Simulation summary

* W2PtAl3 in R-3m: vdW-DF3-opt2 density of states within about 0.4 eV of the Fermi energy 0.405 states/eV per atom
* Ru7Co3 in P-6m2, no. 187, Ga on the Co site (GaCo) (site 2 of 2), with 16.7% gallium: r2SCAN density of states within about 0.4 eV of the Fermi energy 0.888 states/eV per atom, spin polarisation in the vicinity of the Fermi level -8.76 %, net μ_spin per cell 7.91 μB, largest local magnetic moment (spin contribution) 1.786 μB
* Sr2Cu4GeAs3 in P-4m2: PBEsol density of states within about 0.4 eV of the Fermi energy 0.308 states/eV per atom
* Ta12VMo11C4N12 in I4mm, no. 107: optB86b-vdW density of states within about 0.4 eV of the Fermi energy 0.442 states/eV per atom
* Co2AlSi2 in P-3m1, Cd substituting for Al, 1 in 9: r2SCAN density of states within about 0.4 eV of the Fermi energy 0.353 states/eV per atom
* Co2AgAl2 in R3m, no. 160: SOGGA density of states within about 0.4 eV of the Fermi energy 0.891 states/eV per atom, spin polarisation in the vicinity of the Fermi level -42.45 %, largest local magnetic moment (spin contribution) 1.221 μB
* Ti4GaAlN2 in P-6m2, no. 187, neutral Al-on-Ti antisite defect (AlTi) (site 2 of 2), supercell of 32 atoms: r2SCAN density of states within about 0.4 eV of the Fermi energy 0.404 states/eV per atom
* YNiZn4 in P-6m2, no. 187, Ga on the Zn site (GaZn) (8-fold site), with 8.33% gallium: r2SCAN density of states within about 0.4 eV of the Fermi energy 0.472 states/eV per atom
* Co3Si in P63/mmc, no. 194, Li on the Si site (LiSi), with 25% lithium: LDA (VWN) density of states within about 0.4 eV of the Fermi energy 1.339 states/eV per atom, spin polarisation in the vicinity of the Fermi level -51.50 %, net μ_spin per cell 13.8 μB, largest local magnetic moment (spin contribution) 1.404 μB
* Ti6NiBi2 in P31m, no. 157: LDA density of states within about 0.4 eV of the Fermi energy 1.079 states/eV per atom
* HfZr4C4 in I4/m, no. 87, neutral missing C atom (VC), supercell of 36 atoms: r2SCAN density of states within about 0.4 eV of the Fermi energy 0.314 states/eV per atom
* LaRhGa4SiGe in P4mm, no. 99: HISS density of states within about 0.4 eV of the Fermi energy 0.249 states/eV per atom, Hill-averaged shear modulus G_H 38.63 GPa, Hill Young's modulus E_H 103.0 GPa, maximum phonon frequency at Γ (simulation cell) 393.7 cm^-1, Poisson's ratio ν_H in the Hill approximation 0.333, polycrystalline longitudinal sound velocity 4.692 km/s
* ordered CaGa0.5Al0.5 in Cmcm, no. 63, Zn on the Al site (ZnAl), 1 in every 8 substituted: r2SCAN density of states within about 0.4 eV of the Fermi energy 0.545 states/eV per atom
* gamma-TiAl in P4/mmm, Ru substituting for Ti, 25% Ru: PBEsol density of states within about 0.4 eV of the Fermi energy 0.812 states/eV per atom
* MgTi2C in R-3m, no. 166, N on the C site (NC), 1 in every 7 substituted: TM density of states within about 0.4 eV of the Fermi energy 0.607 states/eV per atom
* MnCu4ZnAl2 in P4/mmm, neutral Cu vacancy, 32-atom cell: optB88-vdW density of states within about 0.4 eV of the Fermi energy 0.388 states/eV per atom, spin polarisation in the vicinity of the Fermi level -19.15 %, net μ_spin per cell 12.46 μB, largest local magnetic moment (spin contribution) 3.235 μB
* epsilon-FeSi-type nickel monosilicide, Ag on the Si site (AgSi), 1 in every 16 substituted: r2SCAN density of states within about 0.4 eV of the Fermi energy 0.296 states/eV per atom
* Sr2Zn3InGe4 in P-4m2, no. 115, Si on the Ge site (SiGe) (site 3 of 3), with 25% silicon: PBEsol density of states within about 0.4 eV of the Fermi energy 0.237 states/eV per atom
* Hf3Cu4Si2 in P-62m, neutral Si vacancy, 27-atom cell: HSE06 density of states within about 0.4 eV of the Fermi energy 0.345 states/eV per atom
* Ba2CuGa3Ge4 in P-4m2, no. 115: optB86b-vdW density of states within about 0.4 eV of the Fermi energy 0.330 states/eV per atom
* L10 FePt in P4/mmm, Ga substituting for Fe, 1 in 16: r²SCAN+rVV10 density of states within about 0.4 eV of the Fermi energy 0.582 states/eV per atom, spin polarisation in the vicinity of the Fermi level -54.41 %, largest local magnetic moment (spin contribution) 3.328 μB
* ordered Zr0.125Ti0.875Se in Cm, no. 8: PBEsol density of states within about 0.4 eV of the Fermi energy 0.597 states/eV per atom
* Ti2Rh in I4/mmm, no. 139, Sb on the Ti site (SbTi), with 25% antimony: PBEsol+SOC density of states within about 0.4 eV of the Fermi energy 0.801 states/eV per atom
* AgSnBi in R-3m: vdW-DF-cx density of states within about 0.4 eV of the Fermi energy 0.290 states/eV per atom
* Ca2PdPt5Al4 in Cmmm, no. 65: LDA (remark: doubtful) density of states within about 0.4 eV of the Fermi energy 0.262 states/eV per atom
* Sr2RuCoSi2 in P-4m2, no. 115: r2SCAN density of states within about 0.4 eV of the Fermi energy 0.544 states/eV per atom
* Zr3IrRh2Zn3 in P31m, no. 157, neutral interstitial N atom (N_i), supercell of 27 atoms: r²SCAN+SOC density of states within about 0.4 eV of the Fermi energy 0.623 states/eV per atom
* CdPt2Ga in Fmmm, no. 69: LDA density of states within about 0.4 eV of the Fermi energy 0.317 states/eV per atom
* HfRhNi4 in F-43m, no. 216: optB86b-vdW density of states within about 0.4 eV of the Fermi energy 1.411 states/eV per atom
* L12 TiPd3: r2SCAN (remark: doubtful: the average over energy may be far from the value at the Fermi level itself, and can even change the other way) density of states within about 0.4 eV of the Fermi energy 0.771 states/eV per atom
* AuCuSn2 in P-3m1, no. 164: HSE06 density of states within about 0.4 eV of the Fermi energy 0.270 states/eV per atom
* Fe2Pt5Ni3 in P4/mmm, no. 123, Cu on the Ni site (CuNi) (site 1 of 2), with 16.7% copper: r²SCAN+rVV10 density of states within about 0.4 eV of the Fermi energy 0.854 states/eV per atom, spin polarisation in the vicinity of the Fermi level -57.85 %, net μ_spin per cell 20.81 μB, largest local magnetic moment (spin contribution) 3.296 μB